Computed values

Within GGA-PBEsol, Ga-site Sn (Sn_Ga) in Sr-Ag-Ga compound SrAg3Ga2 (space group No. 191) (1 in 12) is found to have a DOS near EF (about ±0.4 eV) of 0.452 states/eV per atom.